{"formula": "ordered In0.5Ga0.5P0.75As0.25", "sg": "R3m, no. 160", "case": "under uniaxial strain of +1% in the [0001] direction", "xc": "PET-OMat-S (machine-learned potential)", "energy relative to the unstrained cell [meV/atom]": 0.875, "uniaxial stress, positive in tension [GPa]": 1.129}
{"formula": "YHg", "sg": "Pm-3m, no. 221", "case": "(001) in-plane biaxial strain of +1%", "xc": "PET-OMat-S (machine-learned potential)", "energy relative to the unstrained cell [meV/atom]": 1.355, "mean in-plane stress, positive in tension [GPa]": 0.834}